Calculated properties

Compound & Symmetry & Method & Remark & Result \\
\hline
Sn2CrMoS8 & No. 156 & mTASK & not the ground state & density of states within about 0.4 eV of the Fermi level 0.151 states/eV per atom; spin polarisation near the Fermi level 68.95 %; largest spin moment on one atom 3.237 μB \\
Hf4TaNbC6 & No. 12 & r2SCAN+rVV10+SOC & - & density of states within about 0.4 eV of the Fermi level 0.230 states/eV per atom \\